First-principles data

hexagonal WN [P-6m2], under biaxial strain of +1.2% in the (0001) plane by PET-MAD-S 1.6 (machine-learned potential) => elastic strain energy 4.653 meV atom⁻¹, average in-plane stress (tensile positive) 5.908 GPa
yttrium scandium indium nitride Y2ScInN4 [P2/m] by LDA => conduction-band effective mass 0.25 m_0
chromium gallium oxide Cr3GaO [Pm-3m] by PBEsol => K0 245 GPa
Si5C3Ge2 [Imm2], under biaxial strain of +3% in the (001) plane by r²SCAN => longest center-to-vertex distance in the Ge coordination polyhedron 2.346 Å, out-of-plane strain normal to (001) -2.269 %
AlBN2 [R3m], under biaxial strain of -1% in the (0001) plane by TPSS (remark: doubtful) => directionally averaged hole effective mass (harmonic mean) 0.685 m_0
Sn2CGe [Cm] by PET-MAD-S 1.6 (machine-learned potential) (remark: without LO-TO splitting) => highest optical phonon frequency at Γ 568 cm^-1
hafnium zirconium sulfide HfZrS4, two-dimensional structure, uniaxial strain of +3% in the sheet plane, transverse to the shortest primitive vector by PBE => directionally averaged hole effective mass (harmonic mean) 0.261 m_0, elastic strain energy 7.663 meV atom⁻¹, uniaxial stress as force per unit width (positive for tension) 2.122 N/m
NbW2 intermetallic [I4/mmm] by SevenNet-0 (machine-learned potential) => formation energy -0.17 eV atom⁻¹
Mo2SeTe3 [P-3m1], P-3m1 configuration, 20% heteroatomic pairs by LDA (remark: doubtful: it includes the strain energy of another functional's geometry) => formation energy -0.37 eV atom⁻¹
In6GaAlN8 [P3m1], -4.5% uniaxial strain along [0001], other dimensions held by PBEsol => mean NN distance 1.975 Å, shortest bond length from In to its first coordination sphere 2.093 Å, longest center-to-vertex distance in the In coordination polyhedron 2.142 Å
PtSbS3 [C2/m] by rev-vdW-DF2 => electronic DOS in a window of about ±0.2 eV centered on the Fermi energy 0.314 states/eV per atom
Al6P5As [Pmm2] by GFN1-xTB (tight binding) => K0 70 GPa
hafnium tantalum carbide HfTa3C4 [Pm-3m] by PBE => lowest optical phonon frequency at Γ (imaginary shown as negative) 147.6 cm^-1
MgP2TiS6, two-dimensional structure by r²SCAN (remark: not the ground state) => valence band maximum below the vacuum level 4.80 eV
Si3P4 [P63/m], at 2 GPa by PBE+D3 => theoretical bandgap energy 0.00 eV
Sr2RhO4 [I4/mmm], at 6 GPa by r²SCAN => net spin moment 0.16 Bohr magnetons per atom
CdBe3S2Se2 [P3m1], 8 GPa by HSE06 => theoretical bandgap energy 1.79 eV
Ba4Y2ScInSe10 [Cm] by PBEsol => average volume per atom 28.5 Å³ per atom
CoFePt2Ni4 [Pmmm], -1.6% biaxial strain in the (001) plane by PBE => net spin moment 1.02 Bohr magnetons per atom
HfNb2CN2 [P-3m1] by PBEsol => electronic DOS in a window of about ±0.2 eV centered on the Fermi energy 0.360 states/eV per atom
CsPbFBr2 [P4/mmm], uniaxial strain ε = -1.5% along [110] by WC => theoretical bandgap energy 1.45 eV
HgPSe3 [C2/m], (001)-plane biaxial strain: +2%, cell clamped out of plane by optB88-vdW (remark: doubtful: so small a gap may close between the k-points) => theoretical bandgap energy 0.07 eV
lithium tantalum vanadium oxide Li2TaVO6 [R3], uniaxial strain ε = +2% along [0001] by PBE => a 5.083 Å, lattice parameter c 13.98 Å, density ρ 5.443 g/cm^3, mean NN distance 1.863 Å, shortest bond length from Ta to its first coordination sphere 1.877 Å, longest center-to-vertex distance in the Ta coordination polyhedron 1.877 Å
Cs2Pb2Cl3IBr2 [Pmm2], under biaxial strain of +1% in the (001) plane by PBEsol => average volume per atom 40.0 Å³ per atom
SrAl2HfO6 [Imm2] by PET-OMat-S (machine-learned potential) => average volume per atom 10.6 Å³ per atom
strontium calcium titanium oxide SrCaTi2O6 [Imm2] by PBE => formation energy -3.14 eV atom⁻¹
FeNi2TeO6 [R3], under biaxial strain of +1% in the (0001) plane by PBE (remark: not the ground state) => average in-plane stress (tensile positive) 2.908 GPa
Ca3Al2N4 [C2/c], -2% uniaxial strain along [001] by PET-OMat-S (machine-learned potential) => elastic strain energy 2.486 meV atom⁻¹, uniaxial stress (+ tensile, − compressive) -2.947 GPa
GeSb2Se4 [I-4m2] by PBEsol => average volume per atom 25.4 Å³ per atom
ScInN2 [R-3m], -3.6% biaxial strain in the (0001) plane, other dimensions held by PBEsol => lowest optical phonon frequency at Γ (imaginary shown as negative) 155.8 cm^-1
HfN [Fm-3m], on the lattice of HfC by PBE => electronic DOS in a window of about ±0.2 eV centered on the Fermi energy 0.329 states/eV per atom, ⟨vF⟩ 10.16 10⁵ m/s
simple cubic Bi by PBEsol => K0 53 GPa; vs measured: Bi (R-3m): bulk modulus 30.973 GPa (298 K, isothermal)